Calculations on the band of the C-C stretch of CH2 bonded to two C (mixed with the bend of CH bonded to two C and Ir; 2 modes per cell) at the reacting site after the step O-H* + Ir(MeCp)(chd) → O-Ir(chd)* + MeCpH (chd = 1,3-cyclohexadiene) on α-cristobalite SiO₂(101) surface with 4.9 single silanol groups per nm² (1.6 nm² surface cell) with r2SCAN+rVV10 (remark: such values missed their lab check in r2SCAN+rVV10; the product may have lower forms) yield a harmonic wavenumber of the lowest mode in the band of 859 1/cm, a maximum harmonic wavenumber among the band's modes of 884 1/cm, a vibrational wavenumber (harmonic, probing field normal to the surface) of 877 1/cm and a harmonic wavenumber for an electric field parallel to the surface of 872 1/cm. With HSE06 on r2SCAN geometries, we obtain for an O atom (bonded to 4 In at 2.14 to 2.19 Å) in amorphous In-Zn-O with In:Zn = 5:1 (melt-quench model no. 5, without defects) (remark: such values missed their lab check; a learned potential made the glass) a C_Q(¹⁷O) of 1.50 MHz. Calculations on the gas-phase dissociative electron attachment e⁻ + Hf(CF3)(NMe2)3 → Hf(NMe2)3⁻ + CF3 with B2GP-PLYP-D3(BJ)//ωB97X-D3(BJ) (remark: not checked against measurements) yield a thermochemical threshold at 0 K of 3.57 eV. Calculations on the ligand transfer O* + SF4 → O-SF3* + F*, which hands F to a top Ni atom (originally bonded to 5 O) on NiO (100) surface, no adsorbates (1.38 nm² supercell) with HSE06-D3(BJ)//r2SCAN+rVV10 (remark: not checked against measurements) yield an initial-state adsorption energy E_ads (negative values indicate binding) of -0.84 eV and a reaction energy ΔEr from the isolated reactants to the product of -0.50 eV. Calculations on interstitial Zn in amorphous Cu₅₀Ta₅₀ (initial guess: largest voids, structure relaxed, mean across sites) with RPBE on r2SCAN geometries (remark: not checked against measurements; a learned potential made the glass) yield a formation energy in the Zn-rich limit (bulk Zn reference) of 0.38 eV and an insertion energy at the transition state of the easiest hop, with respect to bulk Zn of 1.15 eV. With RPBE, we obtain for one Mg adatom at the triangular-microfaceted B step of the Hf(0001) surface (remark: the same calculation in r2SCAN+rVV10 missed its lab check on metal adatoms; the program warned about an electronic state) an E_ads(step foot) relative to the gas-phase atom (negative = exothermic) of -1.874 eV. Calculations on interstitial Ru in amorphous Sc₂O₃ (q = -1, average of the lowest-energy sites of the cells) with r2SCAN meta-GGA (remark: a learned potential made the glass) yield a Bader charge on the Ru atom of -0.23 e and a total magnetic moment of 1 μ_B. With optB88-vdW//rev-vdW-DF2, we obtain for Al(CH₃)₃ adsorbed on the (211) surface of rhodium precovered with 1.7 hfac per nm² (1.78 nm² cell, hfac: hexafluoroacetylacetonate) (remark: the same calculation in rev-vdW-DF2 missed its lab check on clean surfaces; the layer rearranges into a higher form than its reference, and a lower one may exist; an adsorbed state may be short-lived; it may split as it lands; the layer has a lower arrangement that the search missed; the search may have missed a lower arrangement of the layer; the clean surface's cell may differ in width) an adsorption energy penalty vs. the clean surface (positive = weaker binding) of 0.12 eV. Calculations on the fifth transition state in the aqueous cleavage of the Si-N bond of Si(NH2)F2-NHSiH3 (a cluster model of silicon nitride) by H2F3⁻ (3 further explicit waters, etchant at 1 mol/L, associative path; at this point: Si-N breaks) with ωB97M-V/SMD//B3LYP-D4 yield a Si(central)–N(leaving) Wiberg index of 0.05, an IAO atomic charge at the Si centre of 2.00 e and a leaving N atom charge (IAO) of -1.02 e. With HSE06 on r2SCAN geometries, we obtain for an O atom (neighbours Ga at 1.92 Å (which has 3 O), In at 2.19 Å (6 O), In at 2.21 Å (5 O), In at 2.42 Å (6 O); 2.7 Å from the defect) at an O vacancy (charge 0; the missing O was bonded to 2 In and 2 Ga; nearest metals Ga at 1.6 Å, Ga at 1.7 Å, In at 2.6 Å, In at 2.8 Å and Ga at 3.4 Å) in amorphous In-Ga oxide (In:Ga = 2:1) (remark: such values missed their lab check; a learned potential made the glass; includes a lasting rearrangement of the glass) a C_Q(¹⁷O) of -3.30 MHz and a quadrupolar asymmetry parameter ηQ of 0.59. Calculations on Cl on P's site in zinc-blende GaP [F-43m] (net spin 0 μB at charge +2 and 1 μB at charge +1) with HSE06 hybrid DFT (remark: one charge is never the lowest (negative U); such values missed their lab check) yield a Franck–Condon relaxation energy in charge state +2 after a vertical transition from charge state +1 of 0.06 eV, a HR factor, q = +2, starting at the q = +1 geometry of 1.9, a ħΩ (charge +2, +2/+1 configuration coordinate) of 23 meV, a Franck–Condon relaxation energy in charge state +1 after a vertical transition from charge state +2 of 0.05 eV, a HR factor, q = +1, starting at the q = +2 geometry of 1.8 and a ħΩ (charge +1, +2/+1 configuration coordinate) of 22 meV. With r2SCAN+rVV10, we obtain for the reaction N-SiH(NMe2)2* + N → N-SiH(NMe2)(NMeCH2)* + NH (hydrogen abstraction by a radical; following N-H* + SiH(NMe2)3 → N-SiH(NMe2)2* + HNMe2; the grafted Si is bonded to one NH of the surface) on NH₂/NH-terminated β-Si₃N₄(0001) (6.0 and 6.0 nm⁻², respectively) (cell area 1.50 nm²) an E_HOMO (slab, vs. vacuum, before reaction) of -4.39 eV, a position of the initial slab's lowest empty electronic state relative to E_vac of -0.66 eV and an outward dipole change Δμ per cell (TS − initial surface) of -0.04 e Å.